Computed values

Formula & Space group & Case & Method & Remark & Surface energy [J m-2] \\
\hline
CuLiTe (210) & F-43m & - & r²SCAN & - & 0.3 \\
Ba4PdSb2 (213) & I-42d & - & r²SCAN+rVV10 & - & 0.6 \\
BiCs4Dy3S6Se2 (01-18) & R-3m & - & r²SCAN & - & 0.7 \\
VSe & P63/mmc & (10-12) surface & r²SCAN & - & 1.0 \\
A15 SiW3 (111) & Pm-3n & - & r²SCAN & - & 3.0 \\
LuN4Sr2Ta (10-1) & P2/c & - & r²SCAN & - & 0.7 \\
chalcopyrite copper gallium ditelluride (102) & - & - & r²SCAN+rVV10 & - & 0.5 \\
GeNNa (11-23) & P63mc & - & r²SCAN & may be polar & 0.9 \\
BiRhTe & P213 & (110) surface & r²SCAN+rVV10 & - & 1.2 \\
β-Ir2PrSi2 (001) & - & - & r²SCAN & - & 1.7 \\
AcLaO2Te (110) & I4mm & - & r²SCAN+rVV10 & - & 1.2 \\
cubic spinel zinc gallium oxide (100) & - & - & r²SCAN & may be polar & 1.9 \\